First-principles data

B2 ReTi, (001) top surface, current along [100], single crystal with fully diffuse surfaces by r²SCAN + a Boltzmann size-effect model (remark: not checked against measurements; its bulk resistivity comes from a calculation that missed its lab check) → 295 K resistivity of a 5 nm-thick film 12.9 micro-ohm cm, 295 K resistivity of a 10 nm-thick film 9.72 micro-ohm cm, 295 K resistivity of a 20 nm-thick film 8.06 micro-ohm cm
gaseous CdCl⁺, singlet, cation of: cadmium monochloride by ωB97X-D3(BJ) → net Hirshfeld charge on the Cd atom 1.10 e, net Hirshfeld charge on the Cl atom -0.10 e